Within r²SCAN on HSE06 geometries, Hf on Al's site next to Li on Al's site in wurtzite AlN [P63mc] (charge 0, spin 1/2, about C1 symmetry, nucleus: Al with 4 N at 1.87 to 1.91 Å, 1.91 Å from the atom with the most spin) is found to have a quadrupole coupling eQVzz/h of ²⁷Al of 5.32 MHz and a net spin on the atom (in its Voronoi cell) of -0.001 electrons.
A vacancy of Al next to interstitial H in θ-Al2O3 [C2/m] (charge +1, spin 3/2, on the Al site with 4 O at a mean 1.77 Å, about Cs symmetry, nucleus: Al with 4 O at 1.75 to 1.80 Å, 3.38 Å from the atom with the most spin, mean of 2 alike) was studied in DD-PBE0 on HSE06 geometries, where its quadrupole coupling eQVzz/h of ²⁷Al equals -8.67 MHz and its net spin on the atom (in its Voronoi cell) equals -0.004 electrons.